Compound  System  Method  Remark  Result
the gas-phase oxidative addition Rh(acac) + SiH2Cl2 → Rh(SiH2Cl)(acac)Cl  acac: acetylacetonate  r2SCAN-D4//ωB97X-D3(BJ)  the same calculation in ωB97M-V missed its lab check on transition metals' reaction enthalpies; a ground state's spin is unsure  ΔH_rxn at 298 K -202.4 kJ/mol
gas-phase reaction Zn(C2H5)(acac) → ZnH(acac) + C2H4  acac: acetylacetonate  RPBE//PBE0-D3(BJ)  the same calculation in ωB97M-V missed its lab check  enthalpy of reaction at 298 K 79.5 kJ/mol
the gas-phase reaction HfCpCl3 + SiH3OH → Hf(OSiH3)Cl3 + CpH  second reactant: a molecular model of a lone silanol, in its smallest model; surface modeled: silica  CCSD(T)//ωB97X-D3(BJ)  not checked against measurements  ΔH_rxn at 298 K 4.7 kJ/mol
abstraction MoBr4(g) + SiH3(g) → MoBr3(g) + SiH3Br(g)  -  PW6B95-D3(BJ)//ωB97X-D3(BJ)  the same calculation in ωB97M-V missed its lab check on transition metals' reaction enthalpies  ΔH_rxn at 298 K -99.2 kJ/mol
the gas-phase ligand exchange Nb(CH3)3Cl2 + AlCl3 → Nb(CH3)2Cl3 + Al(CH3)Cl2  -  PW6B95-D3(BJ)//ωB97X-D3(BJ)  not checked against measurements  ΔH_rxn at 298 K -16.0 kJ/mol
the gas-phase reaction cyclo[CH(SiH3)CHCHCHCH] → CpH + SiH2  -  PBE0-D3(BJ)  not checked against measurements  enthalpy of reaction at 298 K 256.4 kJ/mol; entropy change of the reaction at 298 K and 1 bar 153 J/(mol K)
gas-phase reaction Al(CH3CH(CH2)CH3)2(acac) → AlH(CH3CH(CH2)CH3)(acac) + CH3C(CH2)CH3  acac: acetylacetonate  optB88-vdW//PBE0-D3(BJ)  the same calculation in ωB97M-V missed its lab check  enthalpy of reaction at 298 K 94.8 kJ/mol
protonolysis reaction TiF4 + (CH3)3CNH2 → Ti((CH3)3CNH)F3 + HF in the gas phase  -  r2SCAN-D4//ωB97X-D3(BJ)  the same calculation in ωB97M-V missed its lab check on transition metals' reaction enthalpies  ΔH_rxn at 298 K 80.5 kJ/mol
the gas-phase addition VOCl3 + HCl → V(OH)Cl4  -  CCSD(T)//ωB97X-D3(BJ)  not checked against measurements  ΔH_rxn at 298 K 103.9 kJ/mol
gas-phase reaction SiI2(CH3)2 → SiI2CH3 + CH3  -  r2SCAN-D4//PBE0-D3(BJ)  not checked against measurements  enthalpy of reaction at 298 K 336.8 kJ/mol
gas-phase reaction AsEt3 → AsHEt2 + C2H4  -  PBE0-D3(BJ)  not checked against measurements  enthalpy of reaction at 298 K 122.5 kJ/mol; ΔrS(298 K, 1 bar) 162 J/(mol K)
the gas-phase reaction Ru(chd)(CO)2 + Si(OH)(NH2)3 → RuH(OSi(NH2)3)(chd)(CO)2  second reactant: a molecular model of a silanol on nitride; surface modeled: silicon nitride; chd: 1,3-cyclohexadiene  PW6B95-D3(BJ)//ωB97X-D3(BJ)  not checked against measurements; the new group bends back onto the metal, which a surface may not allow  ΔH_rxn at 298 K -36.0 kJ/mol
the gas-phase reaction CH3C(CH2)NCH2 → CH2CCH2 + CH2NH  -  r2SCAN+rVV10//PBE0-D3(BJ)  not checked against measurements  enthalpy of reaction at 298 K 150.8 kJ/mol
gas-phase reaction Al(C2H5)I2 → AlI2 + C2H5  -  ωB97M-V//PBE0-D3(BJ)  not checked against measurements  enthalpy of reaction at 298 K 317.4 kJ/mol
gas-phase reaction LaEt3 → LaHEt2 + C2H4  -  r2SCAN-D4//PBE0-D3(BJ)  not checked against measurements  enthalpy of reaction at 298 K 129.4 kJ/mol
gas-phase reaction RuO3 → RuO2 + O  -  optB88-vdW//PBE0-D3(BJ)  not checked against measurements  enthalpy of reaction at 298 K 508.6 kJ/mol